{"compound": "first intermediate of Si-Si bond rupture in the silicon model cluster SiH2(SiH3)-SiH3 by OH⁻ in water", "system": "no further explicit waters, etchant at 1 mol/L, associative path; at this point: adduct", "method": "ωB97M-V/SMD//B3LYP-D4", "Si(central)–Si(leaving) Wiberg index": 0.63, "IAO atomic charge at the Si centre [e]": 0.63, "IAO charge on the leaving Si [e]": 0.05, "Wiberg bond order (WBO) of the new silicon–oxygen bond": 0.48}
{"compound": "zinc-blende GaAs", "space_group": "F-43m", "system": "As on Ga's site next to B on Ga's site, charge +2", "method": "DFT-r2SCAN", "net atomic charge from Bader analysis for one As atom 1.3 Å from the center of the defect [e]": -0.30, "net atomic charge from Bader analysis for one As atom 2.0 Å from the center of the defect [e]": 0.06, "mean QTAIM charge q(As) of 2 atoms 2.9 Å from the centre of the defect [e]": -0.52, "mean QTAIM charge q(As) of 2 atoms 3.2 Å from the centre of the defect [e]": -0.42, "mean QTAIM charge q(Ga) of 2 atoms 3.4 Å from the centre of the defect [e]": 0.66, "net atomic charge from Bader analysis for one As atom 3.9 Å from the center of the defect [e]": -0.53}
{"compound": "bare GaN(10-10)", "system": "C atom (in C2H5Al; bonded to 3 H and C) of reacted AlEt3 (split into C2H5Al (on Ga and N) and 2 × C2H5 (on Ga)), coverage 1.01 per nm²", "method": "PBEsol ΔSCF on r2SCAN+rVV10 geometries", "remark": "not checked against measurements; other products may be lower", "C 1s chemical shift ΔEb against C with 3 H and one C as neighbours in a free triethylaluminium (TEAl) molecule [eV]": -0.25}
{"compound": "the reaction NiCl2* → NiCl* + Cl* on Ni/Si-terminated NiSi(010) (axes b < a < c)", "method": "optB88-vdW//rev-vdW-DF2", "remark": "the same calculation in rev-vdW-DF2 missed its lab check; the saddle has no imaginary mode on a rigid slab; it probably has a faster way to split; the top lies below the separated reactants or products", "energy barrier for the surface reaction from the adsorbed initial state [eV]": -0.01, "transition-state level on the energy profile, with the gas-phase reactant as zero [eV]": -3.72}
{"compound": "Ge(111), with one H on each top Ge atom", "system": "etch step (*Ge)SiBr3 + HF(g) → *GeH + SiBr3F(g) (HF breaking the last Si-Ge back bond), 1.25 nm² cell", "method": "r2SCAN+rVV10", "change in outward dipole moment per cell from the initial surface to the transition state [e Å]": -0.20, "transition-state Hirshfeld charge of the reacting germanium atom [e]": 0.01, "transition-state Hirshfeld charge of the reacting silicon atom [e]": 0.27, "transition-state Hirshfeld charge of the reacting fluorine atom [e]": -0.13, "transition-state Hirshfeld charge of the reacting hydrogen atom [e]": 0.03, "post-reaction outward dipole of the simulation cell minus that of the pre-reaction surface (any gas-phase product excluded) [e Å]": 0.18}
{"compound": "ordered Ga0.75Al0.25P", "space_group": "P-43m", "system": "interstitial Co atom, atomically ordered alloy", "method": "DD-RSH-CAM", "remark": "this charge state isn't settled", "d_min(Co–P), q = +2 [Å]": 2.40, "d_min(Co–Ga), q = +1 [Å]": 2.50, "d_min(Co–P), q = 0 [Å]": 2.41}
{"compound": "elementary step N2O* → N2* + O* on Cl-covered Mo(110) with 8.9 preadsorbed Cl atoms per nm²", "system": "supercell area of 1.12 nm²", "method": "harmonic transition-state theory on r2SCAN+rVV10//rev-vdW-DF2", "remark": "the same calculation in rev-vdW-DF2 missed its lab check on clean surfaces' barriers; the barrier may be far too high, as the path may not begin at the reactant's lowest pose; the layer rearranges into a higher form than its reference, and a lower one may exist", "decadic logarithm of the reactive sticking coefficient at 300 °C in the absence of blocking by the layer": 0.0}
{"compound": "dissociation of adsorbed Si3H8 into adsorbed SiH3SiH2SiH2 and H on the Si-terminated C54-TiSi2(111) surface precovered with 3.7 N(CH3)2/nm²", "system": "supercell area of 1.36 nm²", "method": "rev-vdW-DF2", "remark": "this method missed its lab check on clean surfaces' barriers; the surface itself rearranges; the layer rearranges into a higher form than its reference, and a lower one may exist; it binds differently on the clean surface", "change in transition-state energy from the clean surface, with both energies relative to the gas [eV]": 1.10}
{"compound": "the reaction ZrCp2Cl2* + Al(C2H5)2* → ZrCp2Cl* + Al(C2H5)2Cl* on Al-terminated D023-ZrAl3(110)", "method": "harmonic transition-state theory on r2SCAN+rVV10//rev-vdW-DF2", "remark": "the same calculation in rev-vdW-DF2 missed its lab check on barriers; only an estimate, as no saddle converged; a reactant or product has no intact minimum", "base-10 logarithm of the per-site reverse rate constant in s⁻¹ at 300 °C and unit coverages": 3.5}
{"compound": "2H-aluminium nitride", "system": "substitutional Mn on the Al site, charge +1, spin 3/2, about Cs symmetry, nucleus: Al with 4 N at 1.87 to 1.89 Å, 3.16 Å from the atom with the most spin, mean of 2 alike", "method": "DFT-HSE06", "remark": "the isotropic part lacks core polarization", "smallest-magnitude principal value of the ²⁷Al hyperfine tensor [MHz]": 5.15, "intermediate-magnitude principal value of the ²⁷Al hyperfine tensor [MHz]": 5.73, "aluminum-27 A-tensor principal value with the largest magnitude [MHz]": 7.91}
{"compound": "low-density a-InGaZnO4 model with ρ = 5.24 g·cm⁻³", "system": "H atom (neighbours Zn at 1.68 Å (which has 3 O), Zn at 1.68 Å (3 O); nearest O at 2.87 and 2.94 Å) at an O vacancy holding one H (charge 0; as H on metal; the missing O was bonded to 1 In and 2 Zn; nearest metals Zn at 1.6 Å, Zn at 2.0 Å, In at 2.1 Å, Zn at 3.8 Å and In at 4.0 Å)", "method": "LAK on r2SCAN geometries", "remark": "a learned potential made the glass; it may ionize in a larger cell; this form is never the stable one in HSE06", "s-like net spin within the atom's PAW radius [electrons]": 0.026}
{"compound": "diamond cubic Si", "space_group": "Fd-3m", "system": "Ga on Si's site next to interstitial Cr, charge +1, spin 2, about Cs symmetry, nucleus: Ga with 4 Si at 2.33 to 2.54 Å and 1 Cr at 2.46 Å, part of the defect, 2.46 Å from the atom with the most spin", "method": "DFT-HSE06", "net unpaired spin inside the atomic Voronoi polyhedron [electrons]": -0.033, "spin-up minus spin-down s occupation in the atom's PAW sphere [electrons]": -0.007, "local p-channel spin population (PAW-sphere projection) [electrons]": -0.051, "d-projected spin magnetization within the atom's PAW sphere [electrons]": 0.010}
{"compound": "Si-terminated HfSi(210) slab with CH3F adsorbed (bulk axes b < c < a)", "method": "detailed balance with unit sticking on r2SCAN+rVV10//rev-vdW-DF2", "remark": "the same calculation in rev-vdW-DF2 missed its lab check on binding energies", "log10 k_des(200 °C) in s⁻¹": 7.9, "log10 k_des(300 °C) in s⁻¹": 9.1, "log10 k_des(400 °C) in s⁻¹": 9.9}
{"compound": "product complex of the gas-phase abstraction Rh(EtCp)(CO)2 + F → Rh(cyclo[C(CHCH3)CHCHCHCH])(CO)2 + HF", "system": "multiplicity: doublet", "method": "ωB97X-D3(BJ)", "length of the C–H bond that is cleaved in the reaction [Å]": 3.19, "C–H Mayer BO (bond cleaved in the reaction)": 0.00, "r(F–H) for the bond made in the reaction [Å]": 0.95, "Mayer bond order of the F–H bond formed in the reaction": 0.92}
{"compound": "the gas-phase dissociative electron attachment e⁻ + Mn(OH)(Me-amd) → Mn(OH)⁻ + Me-amd", "system": "Me-amd: N,N'-dimethylacetamidinato", "method": "B2GP-PLYP-D3(BJ)//ωB97X-D3(BJ)", "remark": "not checked against measurements", "0 K thermochemical threshold energy [eV]": 3.04}
{"compound": "titanium monoaluminide", "space_group": "P4/mmm", "system": "isolated [110] nanowire with a diameter of 0.93 nm, made, indices of the four-atom cell, 12 atoms per repeat, Al6Ti6", "method": "DFT-r2SCAN", "remark": "a lower magnetic state may have been missed; magnetic here, unlike the bulk, perhaps spuriously", "maximum magnetic moment per atomic site [μ_B]": 1.27, "lowest site magnetic moment (largest moment taken as positive) [μ_B]": -1.27, "net magnetic moment per 12-atom cell (sum of atomic moments) [μ_B]": 0.00}
{"compound": "carbon", "space_group": "Fd-3m", "system": "Ge_C at the 30° Shockley partial, Burgers vector 1/6⟨112⟩, line along ⟨110⟩, glide plane (111), core structure: glide set, with its core atoms paired along the line, one defect per 10.1 Å of line", "method": "HSE06 on r2SCAN geometries", "remark": "the same calculation in r2SCAN missed its lab check in Si", "dislocation binding energy for a Fermi level 0.07 eV above the valence band maximum, positive if attractive [eV]": 2.14, "dislocation binding energy for a Fermi level 5.13 eV above the valence band maximum, positive if attractive [eV]": 3.84}
{"compound": "In-doped wurtzite GaN with In on 8.33% of cation sites", "system": "(0001) film, εxx = εyy = -1%, single SQS cell (Ga44In4N48), lowest unconstrained switching pathway found, 48 f.u. switched", "method": "DFT-PBEsol", "remark": "not checked against measurements", "barrier height for polarization switching [meV per formula unit]": 117.0}
{"compound": "vitreous CaMgSi2O6", "system": "reaction Si-O + NH3 → Si-NH2 + H-O of one molecule with one Si-O bond, on average for 3 bonds taken as representative", "method": "r2SCAN on r2SCAN+rVV10 geometries", "remark": "the same calculation in r2SCAN+rVV10 missed its lab check on reaction energies; a learned potential made the glass; the search is unsure in glasses with a metal; at some sites it includes a lasting rearrangement of the glass", "E(product) − E(empty glass) − E(free molecule) [eV]": 1.36}
{"compound": "surface-hydroxylated (0001) α-Al2O3 (areal density of bridging OH = 15.3 nm⁻²)", "system": "C atom (in C7H11NZr; bonded to H, 2 C and Zr; one of 5 alike) of the adsorbed product of the step O-H* + O-Zr(C5H5)(NMe2)2* → (O)2Zr(C5H5)(NMe2)* + HNMe2 (earlier: ZrCp(NMe2)3 binds at O-H and loses NMe2 as HNMe2), adsorbate coverage of 0.73 per nm²", "method": "r2SCAN on r2SCAN+rVV10 geometries", "remark": "the product may have lower forms", "ground-state QTAIM charge of C [e]": -0.25, "atoms-in-molecules (AIM) charge on C with the core vacancy present and its charge counted [e]": -1.28, "gain in QTAIM electron population of the adsorbate due to the core hole (exaggerates the charge transfer)": 0.19, "peak-to-peak variation of the initial-state carbon 1s shift among like atoms [eV]": 0.13}
{"compound": "gas-phase formation of HfH2Cl2 and SiH3Cl from HfHCl3 and SiH4 via ligand exchange", "method": "transition-state theory with Eckart tunneling on PW6B95-D3(BJ)//ωB97X-D3(BJ)", "remark": "not checked against measurements", "base-10 logarithm of the limiting high-pressure rate constant k∞ in cm³ molecule⁻¹ s⁻¹ at 100 °C": -27.1, "base-10 logarithm of the limiting high-pressure rate constant k∞ in cm³ molecule⁻¹ s⁻¹ at 200 °C": -24.2, "base-10 logarithm of the limiting high-pressure rate constant k∞ in cm³ molecule⁻¹ s⁻¹ at 300 °C": -22.3, "base-10 logarithm of the limiting high-pressure rate constant k∞ in cm³ molecule⁻¹ s⁻¹ at 400 °C": -21.0}
{"compound": "HfSiO4", "space_group": "I41/amd", "system": "B on Si's site next to P on Si's site, charge 0, Cs symmetry, local vibrational mode: the 2nd highest of 6, mostly of atoms other than the defect's P and B, in a phonon gap", "method": "PBEsol at r2SCAN's lattice", "remark": "its lab check passed, but had no case like this", "harmonic vibrational frequency [cm-1]": 840}
{"compound": "MoO2Cl2 adsorbed on hydroxylated MgO(111), with 13.1 bridging OH per nm²", "system": "coverage 1.09 per nm², intact", "method": "r2SCAN+rVV10", "remark": "not checked against measurements; a bond of the surface opens", "E_ads (negative for stable adsorption) [eV]": -1.26}
{"compound": "bare In0.5Ga0.5As(110)", "system": "etch step *GaBr2 + HBr(g) → *GaBr2-Br + H (on 1 As), where Br is shared with In (HBr splitting its H-Br bond; once the site has reacted with 2 HBr), 1.46 nm² cell", "method": "HSE06-D3(BJ)//r2SCAN+rVV10", "remark": "not checked against measurements; the alloy is an ordered stand-in", "reactant adsorption energy (negative if bound) [eV]": -0.53, "E(product) − E(separated reactants) [eV]": -0.92}
{"compound": "amorphous In-Ga-Zn-O (In:Ga:Zn = 10:1:1)", "system": "In atom (bonded to 6 O; to 5 O without the defect; 3.48 Å from the defect) at an O vacancy with one H 2.3 Å away (charge -1; as H on metal; the missing O was bonded to 3 In; the metals nearest to the vacant site are In at 1.5 Å, In at 1.9 Å, In at 2.3 Å, In at 3.1 Å and In at 3.5 Å)", "method": "LAK on r2SCAN geometries", "remark": "such values missed their lab check, which had only other elements; a learned potential made the glass; it may ionize in a larger cell; metals trap two of the electrons, and in HSE06 such forms are almost never as stable as charge +1", "¹¹⁵In quadrupolar coupling constant C_Q [MHz]": 293}
{"compound": "lanthanum- and hydrogen-doped tetragonal Hf0.5Zr0.5O2 (space group P42/nmc) with La on 3.12% of the cation sites and H on 1.56% of the anion sites", "system": "zero pressure, one Zr16Hf15LaO63H SQS", "method": "DFT-r2SCAN", "remark": "not checked against measurements", "short lattice constant of the pseudocubic cell [Å]": 5.095, "middle pseudocubic lattice parameter [Å]": 5.103, "long-axis lattice parameter of the pseudocubic cell [Å]": 5.228}
{"compound": "uncovered (111) face of aluminum", "system": "Cl atom (bonded to Al of the surface) of the adsorbed product of the step TiCl4 → TiCl3* + Cl*, adsorbate coverage of 0.91 per nm²", "method": "r2SCAN on r2SCAN+rVV10 geometries", "remark": "the product may have lower forms", "ground-state QTAIM charge of Cl [e]": -0.82, "atoms-in-molecules (AIM) charge on Cl with the core vacancy present and its charge counted [e]": -0.10, "gain in QTAIM electron population of the adsorbate due to the core hole (exaggerates the charge transfer)": 0.42}
{"compound": "GaF3(01-12) with one added GaF3 unit", "system": "reaction Ga* + 3 F* + C2H6(g) → GaF2(C2H5)(g) + HF(g) at the added Ga atom (originally bonded to 6 F), 2.01 nm² cell", "method": "rev-vdW-DF2//r2SCAN+rVV10", "remark": "r2SCAN+rVV10 missed its lab check on which materials etch", "overall reaction energy per removed atom [eV]": 2.65}
{"compound": "isolated Fe adatom on the bare InP(110) surface", "method": "r2SCAN+rVV10", "remark": "this method missed its lab check on barriers; the adatom is metastable, as it's lower once it enters or rearranges the surface; it may sink or react before it hops; it lies within the top layers, so is no ordinary adatom; functionals disagree on its spin", "adatom migration barrier for hopping in the most favourable direction [eV]": 0.337, "adatom migration barrier for hopping in the second most favorable direction [eV]": 1.045}
{"compound": "non-crystalline In-Ga oxide of metal composition In:Ga = 3:1", "system": "O atom (bonded to 2 In and 1 Ga; 2.73 Å from the defect) at an O vacancy (charge +2; the missing O was bonded to 2 In and 1 Ga; nearest metals Ga at 2.3 Å, In at 2.5 Å, In at 2.5 Å, Ga at 2.6 Å and In at 2.9 Å)", "method": "LAK on r2SCAN geometries", "remark": "such values missed their lab check; a learned potential made the glass", "C_Q(¹⁷O) [MHz]": 4.96}
{"compound": "amorphous In-Ga-Zn-O (In:Ga:Zn = 3:2:1)", "system": "H atom (neighbours In at 1.87 Å (which has 5 O), In at 2.01 Å (5 O); nearest O at 2.58 and 2.68 Å) at an O vacancy holding one H (charge -1; as H on metal; the missing O was bonded to 3 In; nearest metals In at 1.9 Å, In at 2.0 Å, In at 2.4 Å, In at 3.0 Å and Ga at 3.5 Å)", "method": "DFT-r2SCAN", "remark": "such values missed their lab check, which had only other elements; a learned potential made the glass; metals trap two of the electrons, and in HSE06 such forms are almost never as stable as charge +1", "²H quadrupole coupling constant C_Q [MHz]": 0.036, "asymmetry parameter of the nuclear quadrupole interaction": 0.81}
{"compound": "non-crystalline In-Zn oxide of metal composition In:Zn = 1:1", "system": "O atom (bonded to 2 In and 2 Zn; 2.92 Å from the defect) at an O vacancy (charge +2; the missing O was bonded to 2 In and 2 Zn; nearest metals In at 2.2 Å, Zn at 2.3 Å, Zn at 2.5 Å, In at 2.7 Å and Zn at 2.9 Å)", "method": "HSE06 on r2SCAN geometries", "remark": "such values missed their lab check; a learned potential made the glass; includes a lasting rearrangement of the glass", "C_Q(¹⁷O) [MHz]": -2.18}